Simulation summary

compound & symmetry & case & functional & remark & result \\
\hline
orthorhombic Bi4Y5Sb & Immm, no. 71 & - & DFT (PBEsol) & - & theoretical energy band gap 0.00 eV \\
rhombohedral Al3Ag4(11-20) slab & R3m, no. 160 & 7.3 Å thin film & hybrid DFT (HSE06) & doubtful: it includes the strain energy of another functional's geometry & surface energy σ 0.93 J m-2 \\
tetragonal InAg2MgBa(100) slab & I-4m2, no. 119 & 4.5 Å thin film & hybrid DFT (HSE06) & doubtful & density of states within about 0.2 eV of the Fermi energy 0.347 states/eV per atom \\
monoclinic Al7Cu & Cm, no. 8 & In_Al (next to 8 Al and 4 Cu), 1 of 42 replaced & DFT (PBEsol) & - & density of states within about 0.4 eV of the Fermi energy 0.353 states/eV per atom \\
monoclinic GaPt3Fe(001) slab & C2/c, no. 15 & 4.4 Å thin film & DFT (r2SCAN) & - & ⟨dNN⟩ 2.512 Å; slab thickness d between the centres of the outermost atoms 2.747 Å; shortest interatomic contact 2.494 Å \\
hexagonal SnSSe & P63mc, no. 186 & - & rev-vdW-DF2 & - & orientationally averaged effective hole mass (harmonic average) 0.817 mₑ \\
monoclinic V3NbN5 & Cm, no. 8 & - & AM05 & doubtful: it includes the strain energy of another functional's geometry & mixing enthalpy with respect to I4/m Nb4N5 and I4/m V4N5 41.46 meV/atom \\
monoclinic CuLaCaTe3(010) slab & P21/m, no. 11 & 4.3 Å thin film & DFT (LDA) & doubtful: it includes the strain energy of another functional's geometry & surface energy σ 0.52 J m-2 \\
orthorhombic Li3ClI2 & Imm2, no. 44 & neutral V_I, cell size N_atoms = 30 & hybrid DFT (HSE06) & - & average displacement of first-nearest-neighbor atoms away from the defect site -0.216 Å; max. displacement of host atoms 0.274 Å \\
ZnIrScY & - & film with its surfaces parallel to the (110) planes, t ≈ 10 Å, outermost Sc atoms replaced with Zr & hybrid DFT (HSE06) & - & theoretical energy band gap 0.00 eV \\
CsRbSr2Cl6 & Cmmm & - & hybrid DFT (HSE06) & - & E_f -2.42 eV atom⁻¹ \\
IrNi5Zn6 & Cmmm & (010) surface, 18.3 Å film & PET-OMat-S (machine-learned potential) & - & surface energy σ 1.54 J m-2 \\